Calculated properties

Calculations on an O atom (bonded to 1 In and 2 Ga; 3.30 Å from the defect) at an O vacancy holding one H (charge -1; as H on metal; the missing O was bonded to 1 In and 2 Ga; nearest metals Ga at 1.6 Å, Ga at 2.2 Å, In at 2.5 Å, Ga at 2.7 Å and Ga at 3.5 Å) in a-InGaZnO (In:Ga:Zn = 2:3:1) with HSE06 on r2SCAN geometries (remark: such values missed their lab check; a learned potential made the glass; it may ionize in a larger cell; metals trap two of the electrons, and in HSE06 such forms are almost never as stable as charge +1) yield an electric quadrupole coupling constant C_Q of the O-17 nucleus of -3.72 MHz.